DFT results

Compound; Symmetry; System; Method; Result
PtCuAl3; P3m1; (11-20) surface, 4.2 Å thick film; DFT (PBEsol); near-Fermi-level density of states (DOS, window half-width ≈ 0.2 eV) 0.383 states/eV per atom
NiAl3; R-3m; (11-20) surface, 8.6 Å thick film; DFT (PBE); near-Fermi-level density of states (DOS, window half-width ≈ 0.2 eV) 0.433 states/eV per atom
LaPd2Ge2; I4/mmm; (100) surface, 4.3 Å thick film; DFT (PBE); near-Fermi-level density of states (DOS, window half-width ≈ 0.2 eV) 0.816 states/eV per atom
Hf2ZrCN2; I4/mmm; -; PBE+rVV10L; near-Fermi-level density of states (DOS, window half-width ≈ 0.2 eV) 0.252 states/eV per atom
TaNb; Cmmm; (010) surface, 4.6 Å thick film; DFT (PBEsol); near-Fermi-level density of states (DOS, window half-width ≈ 0.2 eV) 1.362 states/eV per atom
B31 MnP; -; (001) surface, 8.8 Å thick film; DFT (PBE); "near-Fermi-level density of states (DOS, window half-width ≈ 0.2 eV) 0.620 states/eV per atom; DOS spin polarization near E_F -38.21 %; largest atomic spin magnetic moment 2.329 μB"
Ni2Al5; C2/m; (110) surface, 10.6 Å thick film; revPBE; near-Fermi-level density of states (DOS, window half-width ≈ 0.2 eV) 0.446 states/eV per atom
TaNb3N4; Imm2; -; DFT (r2SCAN); near-Fermi-level density of states (DOS, window half-width ≈ 0.2 eV) 0.066 states/eV per atom